c-In2O3, Te_O center, total spin moment of 1 μB in the +1 charge state and 0 μB in the 0 charge state by DD-r2SCAN (remark: one charge is never the lowest (negative U)) -> ε(+/0) − E_v 2.53 eV, E_c − ε(+/0) 0.99 eV
individual Bi atom on the (100) surface of Rh by r2SCAN+rVV10 (remark: the program warned about an electronic state) -> nearest Rh neighbor distance in the transition-state geometry of the most favorable hop 2.57 Å, adatom height at the transition state of the easiest hop, relative to the clean surface's outermost atom 2.16 Å, q_Bader(TS), lowest-barrier hop 0.43 e, unsigned Hirshfeld spin moment of the adatom in the transition state for the easiest hop 0.00 μ_B
cluster of 6 Mg atoms on the clean β-Mo2N(001) surface, most favorable stacked or standing-up configuration by DFT (PBEsol) -> smallest Mg-Mg separation within the cluster 3.02 Å, minimum distance to surface N atoms 2.14 Å, Bader net charge on the supported cluster (positive = electron-deficient) 4.65 e, μ_spin(cluster), Hirshfeld 0.0 μ_B, metal–support adhesion energy of the whole cluster, with the free cluster held in its adsorbed shape (positive if bound) 9.53 eV
gaseous Ni(vtms)(CO)3, name: tricarbonyl(vinyltrimethylsilane)nickel by ωB97X-D3(BJ) -> Hirshfeld charge of the nickel atom -0.04 e, Hirshfeld charge on the vinyltrimethylsilane ligand 0.03 e, Hirshfeld charge per carbonyl ligand 0.01 e
amorphous ternary oxide containing indium and zinc in a mole ratio of 1 to 3, O atom (bonded to 1 In and 2 Zn; to 1 In and 3 Zn without the defect; 3.51 Å from the defect) at an O vacancy (charge 0; the missing O was bonded to 4 Zn; nearest metals Zn at 1.2 Å, Zn at 1.5 Å, Zn at 2.6 Å, Zn at 3.0 Å and Zn at 3.0 Å) by r2SCAN meta-GGA (remark: such values missed their lab check; a learned potential made the glass; it may ionize in a larger cell; includes a lasting rearrangement of the glass; the sign means little, as η is near 1) -> ¹⁷O NMR quadrupolar coupling parameter C_Q -3.76 MHz, asymmetry η_Q of the quadrupole coupling tensor 0.99
4.5 nm⁻² HCl adsorbed on β-Si3N4(10-10) with 4.5 nm⁻² NH2 and 4.5 nm⁻² NH, in-plane supercell area: 1.32 nm2 by RPBE//r2SCAN+rVV10 -> vacuum level offset between the modified and unmodified surfaces (modified minus unmodified), referenced to the bulk-like region of the slab 1.09 eV
SiH3CH3 adsorbed on Si-terminated C54-TiSi2(111) precovered with 10.3 Cl per nm², 1.36 nm² cell by RPBE//rev-vdW-DF2 (remark: the same calculation in rev-vdW-DF2 missed its lab check on clean surfaces; the surface itself rearranges; the layer rearranges into a lower form than its reference; may include a further rebuilding of the surface) -> chemisorption or physisorption energy (negative if bound) 0.16 eV
a-InGaZnO4 with 6.9 surface OH sites per nm², loss peak (mostly the O-H stretch of OH bonded to Ga and In; the higher in wavenumber of 2 such) in the infrared difference spectrum (after less before, reacting groups only, field normal to the surface, 20 cm-1 line width) of the step O-H* + O-AlCl2* → (O)2AlCl* + HCl (earlier: AlCl3 monomer binds at O-H and loses Cl as HCl), slab model with a cell area of 1.2 nm² by r2SCAN+rVV10 (remark: not checked against measurements; one small patch, and a learned potential made the glass; other bonds also changed, which the equation doesn't show; the product may have lower forms) -> equivalent single-line IR intensity of the bleach (peak-height basis, per cell) 27 km/mol
unfunctionalized RuAl(110), ordered monolayer of the amine C4H11N (R-NH2 → RNH2*, R = butyl) by r2SCAN+rVV10 on rev-vdW-DF2 geometries (remark: not checked against measurements; r2SCAN+rVV10's magnetism here may be an artefact; a small difference, which magnifies errors) -> reaction energy per additional molecule as coverage goes from 3.19 to 3.99 nm⁻² (negative if favourable) -1.1 eV, reaction energy per additional molecule as coverage goes from 3.99 to 5.32 nm⁻² (negative if favourable) -0.8 eV
Ga_Ni in a-Ni60Nb40, sample mean, one value per site by r2SCAN meta-GGA (remark: a learned potential made the glass) -> QTAIM charge of Ga -0.37 e, Ga Bader volume 14.5 Å^3, μ(Ga) 0 μ_B, distance from Ga to its nearest neighbor 2.33 Å
non-crystalline Al2O3 layer over a non-crystalline SiO2 underlayer, O atom (bonded to 3 Al at 1.83 to 1.86 Å; 2.4 Å from the defect's centre; 4.7 Å into the amorphous Al2O3 from the interface) at an O vacancy (charge 0; 3.7 Å into the amorphous Al2O3 from the interface) in a stack by HSE06 hybrid DFT (remark: one small model of the interface) -> IAO-derived net atomic charge q(O) in the ground state -0.88 e
InP (F-43m, No. 216), Cu_i at the P core of the perfect 60° dislocation, Burgers vector 1/2⟨110⟩, line along ⟨110⟩, glide plane (111), core structure: glide set, with a 5/7 ring and a single period, one defect per 16.7 Å of line by r2SCAN meta-GGA -> nearest-neighbor distance of Cu in bulk, q = +1 2.38 Å, q_Löwdin(Cu), bulk, defect charge +1 0.81 e
polar o-HfO2 with 12.5% of the cations replaced by Ce, ε = +2% (biaxial), (001) film, Hf28Ce4O64 SQS supercell, uniform P reversal, spacer and polar layers trading places by DFT (PBEsol) (remark: not checked against measurements) -> ferroelectric switching barrier 16.4 meV per formula unit, E_reversed − E_initial (dopants fixed in place) 4.4 meV per formula unit, spontaneous polarisation along c, taken as half the switched charge 42.1 μC cm⁻²
product-side complex on the gas-phase ligand-exchange pathway from InCl3 + SiF4 to InCl2F + SiClF3, singlet state by r2SCAN-D4//ωB97X-D3(BJ) (remark: not checked against measurements) -> relative enthalpy ΔH at 298 K (isolated reactants taken as zero) 73.2 kJ mol⁻¹
clean (110)-oriented In0.5Ga0.5As surface, surface As atom (bonded to 2 Ga and In, and to Cl of the adsorbate; 0.6 Å below the adsorbate-free surface's top heavy atom) beside reacted Cl2 (split into Cl (on In) and Cl (on As)), surface coverage 0.69 nm⁻² by r2SCAN ΔSCF on r2SCAN+rVV10 geometries (remark: its lab check passed, but had no case like this; the alloy is an ordered stand-in; other products may be lower) -> As 3d5/2 CLS relative to the substrate component 1.22 eV, initial-state contribution to the As 3d5/2 core-level shift relative to the substrate peak 0.98 eV, ΔBE_final(As 3d5/2) vs. substrate peak 0.24 eV
OsSi (Pm-3m, No. 221), O_i–V_Si complex by RPBE + defect scattering theory (remark: not checked against measurements; spin-orbit coupling would change it) -> residual resistivity per atomic percent in the dilute limit 43.3 μΩ cm per at.%
amorphous InGaZnO_x (In/Ga/Zn molar ratio 1/3/6), Zn atom (bonded to 4 O at 1.89 to 2.01 Å), undefected host, quenched structure no. 7 by r2SCAN with semicore states (remark: such values missed their lab check; a learned potential made the glass) -> ⁶⁷Zn NMR quadrupolar coupling parameter C_Q 18.7 MHz
H3O⁺-assisted cleavage of the Hf–O bond by HF in water for the HfF3-OHf(OH)3 cluster model of HfO2, with 3 extra waters treated explicitly, 1 mol L⁻¹ preassembled etchant, metal first coordinates the incoming group by ωB97M-V/C-PCM//B3LYP-D4 (remark: this method missed its lab check; includes the metal's uptake of water; the metal may hold too few waters; forms with a further bridge, which can be much lower, were left out) -> G(TS1) − G(separated reactants) for Hf–F formation at 25 °C -161.7 kJ mol⁻¹, G_rel of the intermediate after coordination of a new non-water ligand to the metal and before bond cleavage (25 °C, reference: separated reactants) -239.7 kJ mol⁻¹, ΔG_TS2 relative to the free reactants (Hf-O breaking, T = 25 °C) -206.9 kJ mol⁻¹, ΔG_PC relative to isolated reactants (T = 25 °C) -243.2 kJ mol⁻¹
V at the coincidence interface of Cu(111) with N-terminated TiN(111), one solute atom per 0.66 nm², matched at 4:3 surface cells, rotated by 30°, TiN strained by -2.4% and -2.4% by DFT (PBEsol) (remark: the same calculation in r2SCAN missed its lab check; an idealized interface, with no sites tried inside the TiN; the two sides sheared, so it depends on the coverage) -> Rice-Wang embrittlement energy per solute atom, signed negative for embrittlers and positive for cohesion enhancers, solute ending up on the Cu fracture surface 2.49 eV
reaction SiH3Cl* → SiH3* + Cl* on Si-terminated PtSi(011) (axes b < a < c) precovered with 3.8 CH2CHCH2 per nm², periodic surface cell of 1.58 square nanometres by optB88-vdW//rev-vdW-DF2 (remark: the same calculation in rev-vdW-DF2 missed its lab check on clean surfaces' barriers; the barrier may be too high, as the path starts above the reactants' lowest state) -> activation barrier relative to the adsorbed reactant 1.00 eV, E_a,rev (from separately adsorbed products) 1.95 eV, transition-state energy relative to the gas-phase reactant 0.52 eV, change in apparent activation energy relative to the clean surface, both measured from the gas phase 0.41 eV
interstitial fluorine near the interface between amorphous Al2O3 and the underlying amorphous InGaZn4O7, 0.3 Å past interface 1 into the amorphous Al2O3, for q = +3 bound to 2 Al, for q = -1 bound to 1 Al + 1 Zn by HSE06 hybrid DFT (remark: one site in one model; this method missed its lab check) -> isotropic HFCC (17O) of the atom with the largest spin population, charge state 0 -52.8 MHz
hcp Ru (21-31) twin grain boundary with Ag solute atoms, on Ru sites, solute coverage 1.07 atoms/nm² by r2SCAN meta-GGA -> minimum Ag-Ru internuclear distance 2.66 Å, Bader-analysis charge state of the silver solute (negative = electrons gained) -0.12 e, normal expansion relative to the clean grain boundary 0.05 Å
Nb2N (P-31m, No. 162), F_i center, F2 partial pressure of 1 bar, provided no compound precipitates by r2SCAN meta-GGA (remark: not checked against measurements; beyond the dilute limit, so only a formal value) -> log10 of the fluorine solubility (atoms per host atom) at 100 °C 6.4, log10 of the fluorine solubility (atoms per host atom) at 400 °C 1.4, log10 of the fluorine solubility (atoms per host atom) at 800 °C -0.8
the gas-phase silylation ReF6 + SiHCl3 → Re(SiCl3)F5 + HF by r2SCAN-D4//ωB97X-D3(BJ) (remark: not checked against measurements; strong spin-orbit coupling is left out) -> enthalpy change of the reaction at 298 K 84.9 kJ mol⁻¹